Simulation summary

HSE06 gives beta-Ca3N2 a computed direct band gap of 1.84 eV, a volumetric mass density of 2.72 g/cm3 and a decomposition energy ΔEd (compound minus competing phases) of 18 meV atom⁻¹. When Ca3N2 (cubic, Ia-3) is measured, the density is 2.63 g/cm³ (X-ray). When Ca3N2 (α, anti-bixbyite, Ia-3) is measured, the band gap is 1.55 eV.
r²SCAN, against HSE06's band edges predicts that In on the Si site (In_Si) in monoclinic KSi2P3 (C2/c, #15) has an acceptor level above the VBM of 0.45 eV and a depth of the deepest CTL from the closest band edge of 0.45 eV.
r²SCAN predicts that the rhombohedral Sc4SbS3(01-18) surface (R-3m, #166) has a r2SCAN energy change on adsorption of NH3 without dissociation of -0.99 eV.
r²SCAN+rVV10 predicts that the tetragonal ScPt6Sb(111) surface (P4/mmm, #123) has a work function φ of 4.89 eV.
r²SCAN+U gives Ca7Ni12MoO32 (P1) (remark: the magnetic order is undecided) a maximum local magnetic moment of 0.96 Bohr magnetons, a saturation magnetic polarisation Js of 0.08 T and a FM stabilisation energy against the most favourable competing order of 0.0 meV per magnetic atom.
RPBE predicts that the tetragonal ScCoC2(111) surface (P4/nmm, #129) has a DFT-RPBE adsorption energy E_ads of N of -0.54 eV.
HSE06 predicts that orthorhombic Mg7Ta16SbO48 (Fmmm, #69) has a volume per atom of 11.6 A^3/atom.
r²SCAN+rVV10 gives tetragonal MnRhAl2 (I4/mmm, #139) a volume per atom of 13.5 A^3/atom.
r²SCAN+rVV10 predicts that monoclinic In6Se7 (P21/m, #11) has an elongation of the equilibrium morphology of 1.056, an equilibrium morphology flatness of 1.29, a largest {hkl} Wulff area fraction of 26 %, a weighted surface energy of the Wulff shape of 0.42 J/m^2, a formation energy of a 5-nanometer particle of -0.555 eV atom⁻¹ and a Wadell sphericity of the Wulff polyhedron of 0.91.
PBEsol gives a dilute Cr dopant in hcp Ti a solution energy of Cr on the Ti site of 0.92 eV, an enthalpy of solution of Cr substituting for Ti at the solubility limit of 1.09 eV and a change in supercell volume on replacing one titanium atom with chromium of -4.6 Å3.
r²SCAN predicts that orthorhombic BaGaN (Cmcm, #63) has a volume per atom of 22.7 A^3/atom.
r²SCAN+rVV10, against HSE06's band edges predicts that P on the S site (P_S) in monoclinic AsS2 (P21, #4) has a donor energy level below the bottom of the conduction band of 1.40 eV, an acceptor level above the VBM of 0.68 eV and a depth of the deepest CTL from the closest band edge of 0.68 eV.
HSE06 gives trigonal Sn2Sb2Te5 (P-3m1, #164) a valence-band Nv*K* at the HSE06 level of 5.8, a smallest principal hole effective mass (HSE06) of 0.23 m_e, a largest principal hole effective mass (HSE06) of 0.99 m_e, a HSE06 minimum direct VB1–VB2 splitting near the VBM of 0.24 eV, an assured valence-band Fermi surface complexity factor Nv*K* from HSE06 of 5.8 and an assured DOS mass md* for holes from HSE06 of 1.02 m_e.
HSE06 gives Ag16Cd7Ge8WTe8Se24 (P1) a computed energy gap of 0.50 eV.
r²SCAN+rVV10 gives tetragonal Cu2HgSiTe4 (P-42m, #111) (remark: with most of the surface rearranged) a weighted surface energy of the Wulff shape of 0.45 J/m^2, a largest {hkl} Wulff area fraction of 32 %, an equilibrium morphology flatness of 1.211, an elongation of the equilibrium morphology of 1, a Wadell sphericity of the Wulff polyhedron of 0.95 and a formation energy of a 5-nanometer particle of 0.010 eV atom⁻¹.
r²SCAN predicts that the (131) surface of Ti6C3O2 (C2/m) has a work function φ of 3.15 eV.